Simulation summary

Crystal & Space group & Method & Remark & Formation energy [eV/atom] \\
\hline
ZrAl$_{2}$CaSe$_{6}$ & No. 121 & GGA-PBE & - & -0.86 \\
InNiCo$_{2}$ & No. 139 & GGA-PBEsol & - & 0.13 \\
CoPt3Ni2Cu6 & Pmm2 & PET-OMat-S (machine-learned potential) & - & -0.05 \\
In$_{4}$PO$_{4}$I & No. 12 & r²SCAN+rVV10 & doubtful: it includes the strain energy of another functional's geometry & -1.18 \\